Computed values

Formula	Case	Functional	Remark	Work function Φ of the uncoated substrate [eV]
clean iridium (111) surface	ordered monolayer of the carboxylic acid C13H23F3O2 (R-COOH → RCOO* + ½ H2, R = 12,12,12-trifluorododecyl), 1-molecule cell, 3.14 molecules/nm²	r2SCAN+rVV10 on rev-vdW-DF2 geometries	not checked against measurements	5.64
clean silver (111) surface	ordered monolayer of the amine C8H19N (R-NH2 → RNH2*, R = octyl), 1-molecule cell, 4.63 molecules/nm²	optB88-vdW on rev-vdW-DF2 geometries	not checked against measurements; noisy by about 0.05 eV	4.78
clean aluminum (111) surface	ordered monolayer of the alkyne C20H38 (R-C≡CH → RCC* + ½ H2, R = octadecyl), 2-molecule cell, 4.15 molecules/nm²	optB88-vdW on rev-vdW-DF2 geometries	not checked against measurements; noisy by about 0.05 eV	4.21
clean (110) facet of RuO2	ordered monolayer of the carboxylic acid C9H18O2 (R-COOH → RCOO* + H*, R = octyl, H* on a surface anion), 2-molecule cell, 3.4 molecules/nm²	BEEF-vdW on rev-vdW-DF2 geometries	not checked against measurements; r2SCAN+rVV10's magnetism here may be an artefact	5.79